tetragonal HfV2Ni9 (space group P4/mmm) by r²SCAN -> energy of formation -0.24 eV/atom
Ta4C2AsP (space group P-6m2) by r²SCAN -> energy of formation -0.75 eV/atom
orthorhombic Cu2MgO4 (space group Cmcm) by r²SCAN -> energy of formation -1.22 eV/atom
orthorhombic Pd3B (space group Pnma) by r²SCAN -> energy of formation -0.27 eV/atom
rhombohedral CsAg2AlF6 (space group R-3) by r²SCAN -> energy of formation -2.62 eV/atom
Fr2LiBiI6 (space group Fm-3m) by r2SCAN+rVV10 -> energy of formation -1.20 eV/atom
orthorhombic MoRh2Ir (space group Cmcm) by r²SCAN -> energy of formation -0.30 eV/atom
monoclinic C6H18Cl4P2W (space group P21/c) by r2SCAN+rVV10 -> energy of formation -0.40 eV/atom
CrFe2Rh (space group Pmm2) by r²SCAN -> energy of formation 0.02 eV/atom
ScVIr2Sb2 (space group Pmn21) by r²SCAN -> energy of formation -0.80 eV/atom
AgPO2F2 (space group C2/c) by r²SCAN -> energy of formation -2.06 eV/atom
orthorhombic Hf5Ru6Ga (space group Immm) by r²SCAN -> energy of formation -0.81 eV/atom
monoclinic Pb3Po2At2 (space group C2/m) by r2SCAN+rVV10 -> energy of formation -0.41 eV/atom
orthorhombic NaPbBi (space group Cmc21) by r2SCAN+rVV10 -> energy of formation -0.26 eV/atom
hexagonal HoCuGe (space group P63mc) by r²SCAN -> energy of formation -0.77 eV/atom
tetragonal LiCdPS4 (space group I-4) by r²SCAN -> energy of formation -0.75 eV/atom
hexagonal YMg4Ag (space group P-62m) by r²SCAN -> energy of formation -0.16 eV/atom
tetragonal Ra2HfSe2S2 (space group I4/mmm) by r2SCAN+rVV10 -> energy of formation -2.17 eV/atom
orthorhombic Ni5CrO4(BO3)2 (space group Pmc21) by r2SCAN+U -> energy of formation -1.81 eV/atom
triclinic MnAg3Au6 (space group P-1) by r²SCAN -> energy of formation -0.12 eV/atom
orthorhombic HfIrGa2 (space group Cmcm) by r²SCAN -> energy of formation -0.70 eV/atom
Ni14PtGe (space group Amm2) by r²SCAN -> energy of formation -0.03 eV/atom
monoclinic Nd2CuGe2O8 (space group Cm) by r²SCAN -> energy of formation -2.47 eV/atom
orthorhombic VPtGa (space group Cmmm) by r²SCAN -> energy of formation -0.57 eV/atom
rhombohedral BaAu4In2Ga (space group R-3m) by r²SCAN -> energy of formation -0.41 eV/atom
triclinic Ti3TeO8 (space group P1) by r²SCAN -> energy of formation -2.63 eV/atom
Sr2LaSnO (space group P4/mmm) by r2SCAN+rVV10 -> energy of formation -1.66 eV/atom
tetragonal ordered Hf0.5Zr0.5AuGe2 (space group P4mm) by r²SCAN -> energy of formation -0.37 eV/atom
tetragonal Ti2TaRu5B2 (space group P4/mbm) by r²SCAN -> energy of formation -0.64 eV/atom
tetragonal Rb2CuCl4·2H2O (space group P42/mnm) by r2SCAN+U -> energy of formation -1.38 eV/atom
CoRh5Al4 (space group P4/mmm) by r²SCAN -> energy of formation -0.92 eV/atom
hexagonal Ti2AlB6 (space group P6/mmm) by r²SCAN -> energy of formation -0.72 eV/atom